Crystal	Space group	Theory	Result
monoclinic Cu₃Ag intermetallic	P2₁/m, monoclinic	DFT-r2SCAN	Cu–Cu nearest-neighbor distance 2.47 angstrom; Cu–Ag nearest-neighbor distance 2.68 angstrom
Cs4H2IBr	P2/m	r2SCAN+rVV10	Cs–H nearest-neighbor distance 3.20 angstrom; Cs–Br nearest-neighbor distance 3.61 angstrom; Cs–I nearest-neighbor distance 3.71 angstrom
orthorhombic CaYPdCu intermetallic	Amm2, orthorhombic	DFT-r2SCAN	Pd–Cu nearest-neighbor distance 2.66 angstrom; Y–Cu nearest-neighbor distance 2.95 angstrom; Ca–Cu nearest-neighbor distance 3.01 angstrom
MgNi2	P63/mmc	DFT-r2SCAN	Ni–Ni nearest-neighbor distance 2.35 angstrom; Mg–Ni nearest-neighbor distance 2.79 angstrom
monoclinic MgIr₂ intermetallic	C2/m, monoclinic	DFT-r2SCAN	Ir–Ir nearest-neighbor distance 2.62 angstrom; Mg–Ir nearest-neighbor distance 2.64 angstrom
orthorhombic ZrNi intermetallic	Pmma, orthorhombic	DFT-r2SCAN	Zr–Ni nearest-neighbor distance 2.67 angstrom
trigonal potassium strontium yttrium chloride (KSrYCl₆)	P3̄1c, trigonal	r2SCAN+rVV10	Y–Cl nearest-neighbor distance 2.64 angstrom; Sr–Cl nearest-neighbor distance 2.88 angstrom; K–Cl nearest-neighbor distance 3.11 angstrom
orthorhombic cesium tantalum sulfide (Cs₃TaS₄)	Pnma, orthorhombic	r2SCAN+rVV10	Ta–S nearest-neighbor distance 2.27 angstrom; Cs–S nearest-neighbor distance 3.44 angstrom
monoclinic K₄Cu₃(HAsO₄)₂(AsO₄)₂	P2₁/c, monoclinic	DFT-r2SCAN	H–O nearest-neighbor distance 1.04 angstrom; As–O nearest-neighbor distance 1.65 angstrom; Cu–O nearest-neighbor distance 1.87 angstrom; K–O nearest-neighbor distance 2.64 angstrom
tetragonal LiPd₂In intermetallic	I4/mmm, tetragonal	DFT-r2SCAN	Li–Pd nearest-neighbor distance 2.74 angstrom; Pd–In nearest-neighbor distance 2.74 angstrom
orthorhombic TaNbVW intermetallic	Pmmm, orthorhombic	DFT-r2SCAN	Nb–V nearest-neighbor distance 2.78 angstrom; Ta–W nearest-neighbor distance 2.78 angstrom
tetragonal TaVMo₆ intermetallic	P4/mmm, tetragonal	DFT-r2SCAN	Mo–Mo nearest-neighbor distance 2.71 angstrom; V–Mo nearest-neighbor distance 2.71 angstrom; Ta–Mo nearest-neighbor distance 2.74 angstrom
CaCuV2O7	P2/c	r2SCAN+U	V–O nearest-neighbor distance 1.63 angstrom; Cu–O nearest-neighbor distance 1.92 angstrom; Ca–O nearest-neighbor distance 2.28 angstrom
hexagonal zirconium cobalt aluminum germanide (Zr₃CoAl₃Ge₂)	P6̄2m, hexagonal	DFT-r2SCAN	Co–Al nearest-neighbor distance 2.50 angstrom; Zr–Co nearest-neighbor distance 2.62 angstrom; Al–Ge nearest-neighbor distance 2.64 angstrom
Ba2Sr3Sb4	P21/c	r2SCAN+rVV10	Sb–Sb nearest-neighbor distance 2.90 angstrom; Sr–Sb nearest-neighbor distance 3.24 angstrom; Ba–Sb nearest-neighbor distance 3.44 angstrom
tetragonal LaPt₂CuAl intermetallic	I4̄m2, tetragonal	DFT-r2SCAN	Pt–Al nearest-neighbor distance 2.54 angstrom; Pt–Cu nearest-neighbor distance 2.54 angstrom; La–Pt nearest-neighbor distance 3.17 angstrom
cubic Gd₄PtCd intermetallic	F4̄3m, cubic	DFT-r2SCAN	Gd–Pt nearest-neighbor distance 2.87 angstrom; Cd–Cd nearest-neighbor distance 3.13 angstrom; Gd–Cd nearest-neighbor distance 3.33 angstrom
NiPd5Au2	Pbam	DFT-r2SCAN	Ni–Pd nearest-neighbor distance 2.71 angstrom; Pd–Au nearest-neighbor distance 2.73 angstrom
monoclinic rubidium chromium tin selenide (RbCrSnSe₄)	Pm, monoclinic	r2SCAN+rVV10	Cr–Se nearest-neighbor distance 2.55 angstrom; Sn–Se nearest-neighbor distance 2.67 angstrom; Rb–Se nearest-neighbor distance 3.39 angstrom
orthorhombic cesium sodium manganese sulfide (CsNaMnS₃)	Cmcm, orthorhombic	r2SCAN+rVV10	Mn–S nearest-neighbor distance 2.17 angstrom; Na–S nearest-neighbor distance 2.66 angstrom; Cs–S nearest-neighbor distance 3.38 angstrom
monoclinic sodium uranium plutonium telluride (Na₂UPuTe₄)	P2/m, monoclinic	r2SCAN+rVV10	Pu–Te nearest-neighbor distance 3.15 angstrom; U–Te nearest-neighbor distance 3.15 angstrom; Na–Te nearest-neighbor distance 3.22 angstrom
hexagonal LaCu₃Au₂ intermetallic	P6/mmm, hexagonal	DFT-r2SCAN	Cu–Au nearest-neighbor distance 2.65 angstrom; La–Au nearest-neighbor distance 3.10 angstrom
tetragonal manganese iron zinc carbide (MnFe₂ZnC)	P4/mmm, tetragonal	DFT-r2SCAN	Fe–C nearest-neighbor distance 1.90 angstrom; Mn–C nearest-neighbor distance 2.00 angstrom; Mn–Zn nearest-neighbor distance 2.69 angstrom
monoclinic C₁₆H₁₇NO	P2₁, monoclinic	r2SCAN+rVV10	H–O nearest-neighbor distance 1.00 angstrom; H–N nearest-neighbor distance 1.02 angstrom; C–H nearest-neighbor distance 1.08 angstrom; C–C nearest-neighbor distance 1.39 angstrom; C–O nearest-neighbor distance 1.41 angstrom
hexagonal BaSrHg₄ intermetallic	P6/mmm, hexagonal	DFT-r2SCAN	Hg–Hg nearest-neighbor distance 2.94 angstrom; Sr–Hg nearest-neighbor distance 3.48 angstrom; Ba–Hg nearest-neighbor distance 3.68 angstrom
hexagonal cesium europium oxide (CsEuO₂)	P6₃/mmc, hexagonal	DFT-r2SCAN	Eu–O nearest-neighbor distance 2.38 angstrom; Cs–O nearest-neighbor distance 3.09 angstrom
cubic lithium calcium manganese hydride (LiCa₂MnH₆)	Fm3̄m, cubic	DFT-r2SCAN	Mn–H nearest-neighbor distance 1.68 angstrom; Li–H nearest-neighbor distance 1.87 angstrom; Ca–H nearest-neighbor distance 2.52 angstrom
monoclinic Sc₅Cu₂ intermetallic	C2/c, monoclinic	DFT-r2SCAN	Sc–Cu nearest-neighbor distance 2.56 angstrom
monoclinic (NH₄)₂Mn₃(P₂O₇)₂·2H₂O	P2₁/c, monoclinic	r2SCAN+U+rVV10	H–O nearest-neighbor distance 0.98 angstrom; N–H nearest-neighbor distance 1.02 angstrom; P–O nearest-neighbor distance 1.51 angstrom; Mn–O nearest-neighbor distance 2.10 angstrom
hexagonal barium titanium telluride (BaTiTe₃)	P6₃/mmc, hexagonal	r2SCAN+rVV10	Ti–Te nearest-neighbor distance 2.77 angstrom; Ba–Te nearest-neighbor distance 3.81 angstrom
orthorhombic TiV₆Ga intermetallic	Amm2, orthorhombic	DFT-r2SCAN	V–V nearest-neighbor distance 2.53 angstrom; Ti–V nearest-neighbor distance 2.60 angstrom; V–Ga nearest-neighbor distance 2.64 angstrom
orthorhombic yttrium zirconium boride (YZrB₄)	Immm, orthorhombic	DFT-r2SCAN	B–B nearest-neighbor distance 1.86 angstrom; Y–B nearest-neighbor distance 2.62 angstrom; Zr–B nearest-neighbor distance 2.62 angstrom